Calculated properties

When Rb₃BaIO₆ (R-3c) is calculated with r²SCAN, the heat of formation is -1.54 eV atom⁻¹.
When Ba₃₁O₃₀(OH)Br (C2) is calculated with r²SCAN, the heat of formation is -2.70 eV atom⁻¹.